Simulation summary

* melt-quenched amorphous InGaZnO₄ (quench rate 3 K/ps), H atom (neighbours In at 2.02 Å (which has 4 O), In at 2.13 Å (5 O), In at 2.21 Å (5 O); nearest O at 2.83 and 2.85 Å) at an O vacancy holding one H (charge +1; as H on metal; the missing O was bonded to 3 In; nearest metals In at 2.1 Å, In at 2.1 Å, In at 2.2 Å, Zn at 2.9 Å and Ga at 3.4 Å): DFT-r2SCAN (remark: such values missed their lab check, which had only other elements; a learned potential made the glass) NQCC C_Q for ²H -0.028 MHz, quadrupolar asymmetry 0.46
* Ru(0001), with a quarter layer of O in hcp hollows (2×2), N atom (bonded to 2 H and N, and to Ru of the surface) of intact adsorbed N2H4, coverage 0.99 per nm²: RPBE ΔSCF on r2SCAN+rVV10 geometries nitrogen 1s electron binding energy below the Fermi level after calibration against a single experimental peak 400.45 eV
* a-SiO₂ (4.1 OH/nm²), reaction [C4H10O3P]* + Ru(dmbd)(CO)3 → [C4H10O3P]Ru(dmbd)(CO)2* + CO (Ru(dmbd)(CO)3 = tricarbonyl(2,3-dimethylbutadiene)ruthenium) at a full inhibitor layer of butylphosphonic acid (bound by BuPO3H2 + OH* → PC4H10O3* + H2O; 3.4 per nm²), less one molecule per cell,, A = 1.45 nm², P = 10 Pa: transition-state theory on HSE06-D3(BJ)//r2SCAN+rVV10 (remark: not checked against measurements; a higher saddle may lie on the way; an unconfirmed saddle; one patch of a glass that a learned potential made; the reference layer relaxed to a lower form; the slab has a lower form; with estimated vibrations) log10 of the net rate per site in s⁻¹ at 150 °C, for this reaction in the absence of competing ones -13.1, log10 of the net rate per site in s⁻¹ at 250 °C, for this reaction in the absence of competing ones -10.8, log10 of the net rate per site in s⁻¹ at 350 °C, for this reaction in the absence of competing ones -9.2
* CH₄ on hydroxylated m-HfO₂(1̄11) (2.3 terminal OH, 2.3 bridging OH, 2.3 H₂O per nm²), adsorbed as the whole molecule, 0.76 per square nanometre: r2SCAN+rVV10 (remark: not checked against measurements) ΔE_ads (negative means binding) -0.24 eV
* the reaction CH2CCHCCH2* → CH2CCHCCH* + H* on Mo(111): harmonic transition-state theory on r2SCAN+rVV10//rev-vdW-DF2 (remark: the same calculation in rev-vdW-DF2 missed its lab check on barriers) decadic logarithm of the forward rate coefficient in s⁻¹ at 200 °C 10.5, decadic logarithm of the forward rate coefficient in s⁻¹ at 300 °C 10.9, decadic logarithm of the forward rate coefficient in s⁻¹ at 400 °C 11.2, log10 of the reverse rate constant in s⁻¹ at 300 °C, per site at unit coverages 5.6
* bare Si(100), with buckled dimers (p(2×2)), C atom (in CH3; bonded to 3 H, and to Si of the surface) of reacted AlMeCl2 (split into AlCl2 (on Si) and CH3 (on Si)), coverage 0.85 per nm²: PBEsol ΔSCF on r2SCAN+rVV10 geometries (remark: its lab check passed, but had no case like this; other products may be lower) C 1s BE (vs. E_vac of the adsorbate-free surface, one-point calibration to experiment) 288.85 eV